Simulation summary

DFT (LDA) run on PtNi2 (space group No. 65) finished: cell volume per atom = 12 Å^3/atom